DFT results

silver(I) carbonate (Ag2CO3) (space group P-6, #174), Al_{C} (site 1 of 3), 1 out of 6 / HSE06 (remark: doubtful: a missing or small moment may come from starting with too little spin, or none) / calculated widest DOS gap near the Fermi level EF: 1.392 eV / calculated HOMO-LUMO energy gap ΔEHL: 0.000 eV [measured: undoped Ag2CO3 (monoclinic, P21/m): band gap 2.5 eV]
orthorhombic cesium permanganate (space group Pnma, #62), Fe_{Mn}, 1 out of 4 / DD-PBE0 / calculated widest DOS gap near the Fermi level EF: 4.472 eV / calculated HOMO-LUMO energy gap ΔEHL: 4.472 eV / total magnetic moment per cell: 1 μ_B / maximum site-projected spin moment: 1.334 μ_B
WZn2MnO6 (space group R3, #146) / HSE06 (remark: not the ground state) / calculated widest DOS gap near the Fermi level EF: 2.604 eV / calculated HOMO-LUMO energy gap ΔEHL: 2.604 eV / maximum site-projected spin moment: 4.336 μ_B
ordered YOBr0.5I0.5 (space group P4mm, #99), I_{Br}^0, calculated in a cell of 48 atoms / vdW-DF2 / calculated widest DOS gap near the Fermi level EF: 3.484 eV / calculated HOMO-LUMO energy gap ΔEHL: 3.484 eV
ordered Cd0.8Zn0.2Se0.2Te0.8 (space group Cm, #8), Va_{Cd}^0 (site 3 of 4), calculated in a cell of 30 atoms / DD-r2SCANH / calculated widest DOS gap near the Fermi level EF: 1.229 eV
MgGeAs2 (space group I-42d), Ga substituting for Mg, 1 in 8 / HSE06 / calculated widest DOS gap near the Fermi level EF: 0.945 eV / calculated HOMO-LUMO energy gap ΔEHL: 0.000 eV
Zn3LaN3 (space group P6_3/mmc, #194), Va_{N}^0 (3-fold site), calculated in a cell of 42 atoms / DD-RSH-CAM / calculated widest DOS gap near the Fermi level EF: 0.660 eV / calculated HOMO-LUMO energy gap ΔEHL: 0.000 eV
SbSeCl, two-dimensional crystal / HSE06 / calculated widest DOS gap near the Fermi level EF: 1.954 eV / calculated HOMO-LUMO energy gap ΔEHL: 1.954 eV
TiSn3S8 (space group P3m1) / HSE06+D3(BJ) / calculated widest DOS gap near the Fermi level EF: 1.263 eV / calculated HOMO-LUMO energy gap ΔEHL: 1.263 eV
Hg3Se2Te (space group Pmm2, #25) / PBE0-1/3 / calculated widest DOS gap near the Fermi level EF: 0.834 eV / calculated HOMO-LUMO energy gap ΔEHL: 0.834 eV
Ru3Ti2Sb2 (space group R3m, #160), Pb_{Sb} (11-fold site), 1 out of 14 / HSE06 / calculated widest DOS gap near the Fermi level EF: 1.029 eV / calculated HOMO-LUMO energy gap ΔEHL: 0.000 eV
YNa2CsBr6 (space group R3, #146), Br_{Na}^0 (site 2 of 2), calculated in a cell of 30 atoms / r2SCAN (remark: doubtful) / calculated widest DOS gap near the Fermi level EF: 2.229 eV
Al3Sr3Ge2SbO14 (space group P321, #150), Na_{Sr}, 1 out of 6 / r2SCAN / calculated widest DOS gap near the Fermi level EF: 4.293 eV / calculated HOMO-LUMO energy gap ΔEHL: 0.000 eV
AlIn2As3 (space group P2_1, #4), As_{i}^0, calculated in a cell of 48 atoms / LDA / calculated widest DOS gap near the Fermi level EF: 0.315 eV / calculated HOMO-LUMO energy gap ΔEHL: 0.000 eV
ordered CdS0.125Te0.875 (space group Amm2, #38), Se_{Te} (site 4 of 4), 1 out of 14 / DD-RSH-CAM / calculated widest DOS gap near the Fermi level EF: 1.602 eV / calculated HOMO-LUMO energy gap ΔEHL: 1.602 eV
Ba2YB2O6Cl (space group P21/m), La substituting for Y, 1 in 4 / r2SCAN+D3(BJ) / calculated widest DOS gap near the Fermi level EF: 4.684 eV / calculated HOMO-LUMO energy gap ΔEHL: 4.684 eV